DFT results

Crystal  Symmetry  System  Method  Remark  Result
Ga(NMe2)3 adsorbed on α-cristobalite SiO2(101) with 4.9 single silanols per nm²  -  coverage 0.61 per nm², reacted: GaC6H19N3 (with H from the surface, on O)  ωB97M-V//r2SCAN+rVV10  the same calculation in r2SCAN+rVV10 missed its lab check; counts from the monomer, though the vapour can be largely dimers; other products may be lower  reactive adsorption energy from the gas (negative if exothermic) -2.55 eV
aqueous conversion of [Hf(C4H3O6)(OH)2(H2O)]⁻ (distorted octahedral, singlet, ligand bound by 1 alcohol O and 2 carboxyl O, protonated at alcohol O) to [Hf(C4H4O6)(OH)3]⁻ (octahedral, singlet, ligand bound by 1 alcohol OH and 2 carboxyl O, protonated at alcohol O and coordinated alcohol O)  -  balanced by liquid water; ligand, in any protonation state: L-tartrate  r2SCAN-D4/SMD//B3LYP-D4 with no outer waters  not checked against measurements  standard Gibbs energy change at 25 °C 5.4 kJ/mol
HI adsorbate on the Al/Co-terminated CoAl(110) facet  -  -  rev-vdW-DF2  this method missed its lab check on binding energies  harmonic free energy of adsorption at 10 Pa (200 °C) 0.42 eV; harmonic free energy of adsorption at 10 Pa (300 °C) 0.63 eV; harmonic free energy of adsorption at 10 Pa (400 °C) 0.85 eV
the gas-phase dissociative ionization e⁻ + AsOCl2 → AsOCl + Cl⁺ + 2 e⁻  -  -  ωB97M-V//ωB97X-D3(BJ)  not checked against measurements  thermochemical threshold energy at 0 K 14.24 eV
Al3Nb  I4/mmm  Si on Nb's site, D022 structure  PBEsol + defect scattering theory  not checked against measurements; only the initial slope, as a whole at.% may add far less; may not be converged with the cell's size  residual resistivity in the dilute limit (averaged over directions) 562 μΩ cm per at.%
(2×1) Si(001) with H termination everywhere else  -  band of the Si-Ge stretch of GeH3 bonded to Si (mixed with the motion of the slab's own bonds; 2 modes per cell) at the reacting site after the step Ge2H6(g) → GeH3* + GeH3* (at the two atoms of one dimer (bare Si and bare Si)), 2.4 nm² supercell  DFT (PBEsol)  not checked against measurements; the product may have lower forms; less sure, as it couples to atoms that were held; rough, from few k-points  infrared intensity (per cell, summed over both in-plane directions) 4.7 km/mol
the reaction Ni(cyclo[C(CHCH3)CHCHCHCH])* → Ni* + cyclo[C(CHCH3)CHCHCHCH]* on Si-terminated NiSi2(111)  -  -  harmonic transition-state theory on rev-vdW-DF2  this method missed its lab check on barriers  log10 of the backward rate constant in s⁻¹ (300 °C, per site at unit coverages) 12.5
hydrogenated amorphous silicon carbonitride (SiCN:H) with 21% H (modelled as Si46N32C26H28)  -  reaction Si-C + HF → Si-F + H-C of one molecule with one Si-C bond, at one 1.96 Å bond picked for a low transition state, with the attacked Si bonded to 1 N and 3 C, and the leaving C to 4 Si at angles of 85°, 110° and 132° to the bond  transition-state theory on r2SCAN+rVV10  not checked against measurements; the glass is a bond-switching model; this glass's gap and easiest reactions may be those of defects; may be several orders of magnitude too high; no tunnelling or back reaction  log10 of the rate constant in s⁻¹ (once the molecule is beside the bond, 25 °C) -2.1; log10 of the rate per bond in s⁻¹ (in equilibrium with the gas at 1 bar, 25 °C) -2.1
m-HfO2(-111)-supported Sb_6 cluster (bare support)  -  most stable isomer not lying flat on the surface  r2SCAN+rVV10  -  shortest Sb-Sb distance within the cluster 2.81 Å; shortest distance to a surface O atom 2.02 Å; net Bader charge on the cluster 0.19 e; net Hirshfeld spin moment on the cluster 0.0 μB; adhesion energy against the free cluster frozen in this shape (positive if bound) 3.05 eV
amorphous In-Ga-Zn oxide (In:Ga:Zn = 1:3:2)  -  O atom (bonded to 1 Ga and 2 Zn; 3.56 Å from the defect) at interstitial H (charge +1; as a hydroxyl; nearest metals Ga at 2.4 Å, Ga at 2.5 Å, Ga at 2.5 Å, Ga at 2.7 Å and In at 3.2 Å)  DFT (r2SCAN)  such values missed their lab check; a learned potential made the glass  quadrupole coupling C_Q of ¹⁷O 5.17 MHz; field-gradient asymmetry η 0.05
the transition state of the gas-phase oxidative addition PtCl2(CO) + SiH2Cl2 → Pt(SiH2Cl)Cl3(CO)  -  singlet path  ωB97X-D3(BJ)  -  magnitude of the imaginary frequency 101 cm-1; total Hirshfeld charge on the first reactant's atoms -0.10 e
amorphous In-Ga-Zn oxide (In:Ga:Zn = 4:2:3)  -  -  hybrid DFT (HSE06)  a learned potential made the glass; not checked against measurements  mean electron effective mass 0.248 m_e
thermal ALD of Al3Sc on Al/Sc-terminated Al3Sc(111) from Sc(N(CH3)2)3, then AlI3, then H2  -  doses: 10 Pa for 2 s then 100 Pa for 10 s then 100 Pa for 10 s, with 5 s purges  a mean-field microkinetic model on RPBE//rev-vdW-DF2 (worse than guessing on published processes)  this model missed its lab check; growth from the precursor alone may be false; the model has no sink for the precursor's carbon, so any that stays limits growth; saturation is unsure, as dense layers rebuild the surface; no growth of Al3Sc; that may be false, as this functional puts deposition too far uphill  net Al growth per cycle (100 °C) -0.11 atoms/nm²; net Sc growth per cycle (100 °C) -0.038 atoms/nm²
In-doped wurtzite AlN with In on 8.33% of cation sites  -  (0001) film, equibiaxial strain -2%, one SQS realization (Al44In4N48), single polarization domain  DFT (r2SCAN)  not checked against measurements  elastic constant C11 421 GPa; elastic constant C12 164 GPa; elastic constant C13 109 GPa; elastic constant C33 425 GPa; elastic constant C44 106 GPa
polar orthorhombic (Pca21) Hf0.5Zr0.5O2 with Sc on 6.25% of the cation sites and compensating vacancies on 1.56% of the O sites  -  (001) film at +1% biaxial strain, one quasi-random Hf15Zr15Sc2O63 cell, uniform polarization reversal with oxygen crossing the cation planes, through Pbcm  DFT (PBEsol)  not checked against measurements  switching barrier 153.0 meV per formula unit; energy of the reversed state relative to the start, with the dopants left in place 2.4 meV per formula unit; spontaneous polarization (half the charge switched along c) 67.4 μC/cm²
bond scission of adsorbed Al(C2H5)(CH3) that gives Al(CH3)* and C2H5* on the Al-terminated (110) surface of Al3Ti  -  -  r2SCAN+rVV10//rev-vdW-DF2  the same calculation in rev-vdW-DF2 missed its lab check; no saddle, as the path falls straight to the products; the top lies below the separated reactants or products  energy of the proposed path's top above the adsorbed reactant -0.02 eV
clean W(110)  -  reaction [I]* + Hf(NMe2)4 → NMe2* + [I]Hf(NMe2)3 (Hf(NMe2)4 = tetrakis(dimethylamido)hafnium) at a full inhibitor layer of iodoethane (bound by EtI → C2H4* + I* + ½ H2; 2.7 per nm²), 1.48 nm² slab cell, gas phase at 10 Pa  transition-state theory on rev-vdW-DF2//r2SCAN+rVV10  not checked against measurements; an unconfirmed saddle; with estimated vibrations  log10 of the rate constant of the reaction from the adsorbed state in s⁻¹ (250 °C) -6.6
reaction RhCp(CO)2* → RhCp(CO)* + CO* on Rh(111) precovered with 1.9 (Cp) per nm²  -  1.57 nm² surface supercell  harmonic transition-state theory on r2SCAN+rVV10//rev-vdW-DF2  the same calculation in rev-vdW-DF2 missed its lab check on clean surfaces' barriers; the slab's lower magnetic state isn't used; may be too fast, as any rise to the separated fragments isn't counted  log10 of the forward rate constant in s⁻¹ (200 °C) 12.0; log10 of the forward rate constant in s⁻¹ (300 °C) 12.2; log10 of the forward rate constant in s⁻¹ (400 °C) 12.3; log10 of the reaction probability per collision from the gas (300 °C, if the layer doesn't block it) 0.0
gas-phase reaction SiH3(CH2tBu) → SiH3 + CH2tBu  -  -  a collision-limit estimate on ωB97M(2)//PBE0-D3(BJ)  not checked against measurements  log10 of an upper bound on the high-pressure rate constant in s⁻¹ (200 °C) -20.5; log10 of an upper bound on the high-pressure rate constant in s⁻¹ (300 °C) -13.5; log10 of an upper bound on the high-pressure rate constant in s⁻¹ (400 °C) -8.6
wurtzite AlN  P63mc  interstitial H atom neighboring an Al-site vacancy, lowest-energy configuration for each charge state  DFT (r2SCAN)  not checked against measurements  transition level above valence band (-1/-2) 1.86 eV; pressure coefficient of the transition level's height above the valence band (-1/-2) 8 meV/GPa; pressure coefficient of the transition level's depth below the conduction band (-1/-2) 34 meV/GPa
a-Ga-Zn-O (cation ratio Ga:Zn = 1:5)  -  O atom (of a hydroxyl; neighbours Zn at 2.05 Å (which has 4 O), Zn at 2.06 Å (3 O), Zn at 2.22 Å (4 O); H at 0.975 Å; 0.98 Å from the defect) at an O vacancy holding two H (charge +2; as one H on metal and a hydroxyl; the missing O was bonded to 4 Zn; nearest metals Zn at 2.1 Å, Zn at 2.2 Å, Zn at 2.3 Å, Zn at 2.8 Å and Zn at 3.7 Å)  r2SCAN ΔSCF  a learned potential made the glass; without the cell's charged background, about 0.2 eV higher per unit of positive charge  core-level O 1s binding-energy shift (relative to its element's mean in the defect-free film) 1.56 eV
reduced-density amorphous InGaZnO4 (ρ = 4.75 g cm⁻³)  -  O atom (bonded to 3 In; 3.11 Å from the defect) at an O vacancy holding one H (charge +1; as H on metal; the missing O was bonded to 2 In and 1 Zn; nearest metals In at 1.7 Å, In at 2.4 Å, Ga at 3.1 Å, Zn at 3.3 Å and In at 3.6 Å)  LAK on r2SCAN geometries  such values missed their lab check; a learned potential made the glass  quadrupole coupling C_Q of ¹⁷O 5.21 MHz
Ir(111) with a terrace Cl density of 3.9 per nm²  -  etch step *IrCl3 + *Cl → IrCl4(g) (the Ir is an adatom, and takes Cl from the terrace), surface unit cell of 1.02 nm²  r2SCAN+rVV10  not checked against measurements; the open-shell product is less sure  overall barrier (largest rise from any state to a later one, desorption included) 4.89 eV
vapor-phase Ni(CO)2(OH2) splitting into neutral Ni(CO)(OH2) and CO fragments  -  -  ωB97M-V//ωB97X-D3(BJ)  not checked against measurements  bond dissociation energy at 0 K 1.07 eV
2H-MoSe2  P63/mmc  Al on Mo's site  DD-RSH-CAM  this method missed its lab check on levels  zero phonon line (electron capture at charge 0) 0.87 eV; relaxation energy (electron capture at charge 0) 0.03 eV; emission peak if radiative (electron capture at charge 0) 0.84 eV; emission width at 300 K (electron capture at charge 0) 0.09 eV
N2H4 adsorbed on Mo(110) precovered with 10.7 F per nm²  -  1.12 nm² cell  rev-vdW-DF2  the layer has a lower arrangement that the search missed  shortest bond from adsorbate N to surface Mo 2.26 Å; N-H bond length within the adsorbate 1.03 Å; N-N bond length within the adsorbate 1.46 Å
adsorbed HO2 on bare Cu(111)  -  molecularly adsorbed at 1.14 per nm²  r2SCAN+rVV10  at best metastable, as a reacted form is lower in r2SCAN+rVV10  shortest bond from adsorbate O to surface Cu 1.98 Å; largest change in O-O bond length on adsorption 0.199 Å; largest change in O-H bond length on adsorption -0.006 Å
WF2Cl2⁺ formation from gas-phase WF2Cl3 (e⁻ + WF2Cl3 → WF2Cl2⁺ + Cl + 2e⁻)  -  -  ωB97M-V//ωB97X-D3(BJ)  not checked against measurements  thermochemical threshold energy at 0 K 11.58 eV
the product complex of the gas-phase silylation MoF5 + SiH4 → Mo(SiH3)F4 + HF  -  doublet  r2SCAN-D4//ωB97X-D3(BJ)  not checked against measurements  enthalpy at 298 K relative to the separated reactants 54.3 kJ/mol
single gas-phase pair of neutral Zr and Ba atoms  -  lowest electronic state found, relative to the separated-atom limit  scalar-relativistic r2SCAN  not checked against measurements  interaction energy (0.8 Å apart) 636.6 eV; interaction energy (0.9 Å apart) 409.8 eV; interaction energy (1 Å apart) 273.1 eV
β-Si3N4(0001) with 6.0 NH2 and 6.0 NH per nm²  -  reaction N-SiH2(NHtBu)* + NH3 → N-SiH2(NH2)* + tBuNH2 (co-reactant's ligand exchange; following N-H* + SiH2(NHtBu)2 → N-SiH2(NHtBu)* + tBuNH2; the grafted Si is bonded to one NH of the surface), 1.50 nm² cell  RPBE//r2SCAN+rVV10  not checked against measurements  adsorption energy before reaction (negative if bound) 0.06 eV; reaction energy (from the separated reactants to the separated products) -0.21 eV; reaction energy (from the separated reactants to the adsorbed products, before desorption) -0.16 eV; desorption energy of the gaseous product -0.05 eV
gas-phase ion-pair formation e⁻ + As(vinyl)2 → As(vinyl)⁻ + C2H3⁺ + e⁻  -  -  B2GP-PLYP-D3(BJ)//ωB97X-D3(BJ)  not checked against measurements  thermochemical threshold energy at 0 K 10.60 eV